We ran LDA on rhombohedral ZnMg$_{5}$ (space group R32) (remark: doubtful: it includes the strain energy of another functional's geometry) and found that its ΔE$_{f}$ is 0.01 eV per atom.

When tetragonal CrW$_{2}$TiN$_{2}$ (space group P4mm) is calculated with HSE06 (remark: doubtful: it includes the strain energy of another functional's geometry), the ΔE$_{f}$ is -0.51 eV per atom.

We ran HSE06 on monoclinic Sn$_{2}$AgNi$_{3}$Sb (space group Cm) (remark: doubtful: it includes the strain energy of another functional's geometry) and found that its ΔE$_{f}$ is -0.14 eV per atom.

When CdHg2Zn2Te5 (space group R3m) is calculated with PBEsol, the ΔE$_{f}$ is -0.28 eV per atom.

We ran PBEsol on orthorhombic Lu$_{2}$YLaO$_{6}$ (space group Pmn2$_{1}$) and found that its ΔE$_{f}$ is -3.58 eV per atom.

We ran vdW-DF on CdZnSiO4 (space group P2/m) (remark: doubtful: it includes the strain energy of another functional's geometry) and found that its ΔE$_{f}$ is -1.81 eV per atom.

We ran OFR2 on orthorhombic Ga$_{3}$AlCo$_{2}$Ir$_{4}$Hf$_{2}$Ti$_{4}$ (space group Fmm2) (remark: doubtful: it includes the strain energy of another functional's geometry) and found that its ΔE$_{f}$ is -0.63 eV per atom.

We ran SOGGA on Ba2N (space group R-3m) and found that its ΔE$_{f}$ is -0.54 eV per atom.

When a sheet of Zr3TaSe7Te (space group Cm) (1 layer) is calculated with rVV10, the ΔE$_{f}$ is -0.98 eV per atom.

We ran LDA on orthorhombic Cu$_{3}$MgO$_{4}$ (space group Cmmm) (remark: doubtful: it includes the strain energy of another functional's geometry) and found that its ΔE$_{f}$ is -1.17 eV per atom.

We ran r²SCAN on cubic TaH$_{2}$ (tantalum dihydride) (space group Fm-3m) and found that its ΔE$_{f}$ is -0.11 eV per atom.

When TlCuHfS3 (space group Cmcm) is calculated with vdW-DF3-opt2 (remark: doubtful: it includes the strain energy of another functional's geometry), the ΔE$_{f}$ is -1.13 eV per atom.

When wolframite-type gallium tantalate is calculated with HSE06, the ΔE$_{f}$ is -2.53 eV per atom.

We ran PBEsol on triclinic B$_{5}$P$_{2}$AsBi$_{2}$ (space group P1) and found that its ΔE$_{f}$ is 0.21 eV per atom.

We ran r²SCAN on Ti6CuTe2 (space group P-62m) and found that its ΔE$_{f}$ is -0.42 eV per atom.

We ran HSE06 on monoclinic Al$_{2}$Ga$_{2}$Mn$_{3}$ (space group C2/m) (remark: doubtful: it includes the strain energy of another functional's geometry) and found that its ΔE$_{f}$ is -0.01 eV per atom.